Simulation summary

## Y5ScN6(010) (space group C2/m), 15.3 Å film
r2SCAN+rVV10 results
electron affinity (EA): 2.3 eV